| formula | symmetry | theory | remark | mixing energy relative to ZnS and ZnO in the F-43m structure [meV/atom] |
|---|---|---|---|---|
| Zn2SO | P-4m2 | PET-OMAD-S (machine-learned potential) | doubtful: the cell and its end members may not have kept one structure | 90.54 |